[AM05] PtAgCu (I4mm, no. 107): c-axis resistivity scaling figure of merit (ρ0λ) = 11.79 10⁻¹⁶ Ω m²
[GGA-PBEsol] LaCdO₂Br (I4mm, no. 107): largest normal-mode wavenumber at the simulation cell's Brillouin-zone center = 547.3 cm-1
[r2SCAN+D3(BJ)-ATM] stannite-type Cu₂CdSiTe₄: volume = 27.6 Å³ per atom
[GGA-PBEsol] CuAlSe₂ (P4₂/m, no. 84): C33 = 50.87 GPa, C44 = 2.53 GPa, Hill-averaged Poisson ratio = 0.302, longitudinal sound velocity vl (polycrystalline) = 2.311 km s⁻¹, transverse acoustic velocity vT in polycrystalline form = 1.232 km s⁻¹, θD from elastic constants = 140.5 K